With HSE06 ΔSCF on r2SCAN+rVV10 geometries, we obtain for a Cl atom (in Cl3Si; bonded to Si; one of 3 alike) of reacted SiCl4 (split into Cl3Si (on O) and CH3Cl (with CH3 from the slab, with no bond to the surface)) on (101) face of alpha-cristobalite (SiO₂) bearing 4.9 OCH₃ groups per square nanometer (adsorption density 0.61 nm⁻²) (remark: its lab check passed, but had no case like this; other products may be lower) a binding energy Eb of the chlorine 2p3/2 level with respect to the vacuum level of the surface without adsorbates (calibrated to one measured line) of 205.31 eV.
With r2SCAN ΔSCF on r2SCAN+rVV10 geometries, we obtain for a surface Cl atom (bonded to Si; 1.2 Å below the adsorbate-free surface's top heavy atom) beside intact adsorbed pyridine on Si₀.₅Ge₀.₅(100)-2×1 with 1 ML of Cl (one on every dimer atom) (adsorption density 0.82 nm⁻²) (remark: one random arrangement of the alloy; a bond of the surface opens) a binding energy Eb of the chlorine 2p3/2 level with respect to the vacuum level of the surface without adsorbates (calibrated to one measured line) of 203.54 eV.